DFT results

compound; space group; method; result
orthorhombic ScGa2N3; Imm2, #44; DFT-PBEsol; "Hill-averaged shear modulus GH 62.56 GPa; modulus of elasticity (Hill average) 167.2 GPa; ν_VRH 0.336; longitudinal wave speed cL in a polycrystal 7.052 km/s; polycrystalline shear wave velocity 3.503 km/s"
rhombohedral HfTiNiW3; R3m, #160; PET-OMat-S (machine-learned potential); "Hill-averaged shear modulus GH 70.70 GPa; modulus of elasticity (Hill average) 189.5 GPa; highest Γ-point phonon frequency of the simulation cell 288.7 cm-1; HfTiNi4–HfTiW4 mixing energy (F-43m endmembers as reference) 103.4 meV per atom; ν_VRH 0.340; longitudinal wave speed cL in a polycrystal 4.598 km/s"
monoclinic Ga3AlSbP3; Pm, #6; GFN1-xTB (tight binding); "Hill-averaged shear modulus GH 33.28 GPa; modulus of elasticity (Hill average) 85.58 GPa; ν_VRH 0.286; empirically estimated Vickers hardness 5.025 GPa; longitudinal wave speed cL in a polycrystal 5.267 km/s; polycrystalline shear wave velocity 2.884 km/s"
cubic Ta3In; Pm-3n, #223; MACE-MPA-0 (machine-learned potential); "Hill-averaged shear modulus GH 33.75 GPa; modulus of elasticity (Hill average) 92.55 GPa; C11 195.4 GPa; C12 81.60 GPa; C44 23.45 GPa; ν_VRH 0.371"
triclinic SnTiSiGeO7; P1, #1; MACE-MPA-0 (machine-learned potential); "Hill-averaged shear modulus GH 50.23 GPa; modulus of elasticity (Hill average) 129.1 GPa; ν_VRH 0.285; longitudinal wave speed cL in a polycrystal 6.085 km/s; polycrystalline shear wave velocity 3.339 km/s; Debye temperature ΘD from the average sound velocity 474.9 K"
trigonal Sc2InN3; P-3m1, #164; DFT-r2SCAN; "Hill-averaged shear modulus GH 129.7 GPa; modulus of elasticity (Hill average) 321.0 GPa; C11 409.4 GPa; C12 111.9 GPa; C13 97.60 GPa"
LuSbO4; Cmmm; DFT-r2SCAN; "Hill-averaged shear modulus GH 89.28 GPa; modulus of elasticity (Hill average) 230.8 GPa; ν_VRH 0.293; longitudinal wave speed cL in a polycrystal 6.268 km/s; polycrystalline shear wave velocity 3.393 km/s"
orthorhombic MoW2N6; C222, #21; BEEF-vdW; "Hill-averaged shear modulus GH 20.83 GPa; modulus of elasticity (Hill average) 58.42 GPa; highest Γ-point phonon frequency of the simulation cell 1141 cm-1; WN2–MoN2 mixing energy (P6422 endmembers as reference) 3.019 meV per atom; ν_VRH 0.402; longitudinal wave speed cL in a polycrystal 5.160 km/s"
tetragonal SnGeSeTe; P4mm, #99; DFT-PBEsol; "Hill-averaged shear modulus GH 19.93 GPa; modulus of elasticity (Hill average) 52.11 GPa; C11 96.57 GPa; C12 52.43 GPa; C13 6.12 GPa; C33 92.09 GPa"
Sc2SbO2; I4/mmm; MACE-MPA-0 (machine-learned potential); "Hill-averaged shear modulus GH 24.89 GPa; modulus of elasticity (Hill average) 68.00 GPa; C11 150.1 GPa; C12 85.85 GPa; C13 37.50 GPa; C33 145.6 GPa"
ZrNbAl4; F-43m; PET-MAD-S 1.6 (machine-learned potential); "Hill-averaged shear modulus GH 101.5 GPa; modulus of elasticity (Hill average) 239.9 GPa; C11 265.1 GPa; C12 56.46 GPa; C44 99.59 GPa; ν_VRH 0.183"
cubic Mg6PbO8; Fm-3m, #225; PBEsol+D3(BJ); "Hill-averaged shear modulus GH 93.28 GPa; modulus of elasticity (Hill average) 227.4 GPa; C11 230.0 GPa; C12 87.33 GPa; C44 111.6 GPa"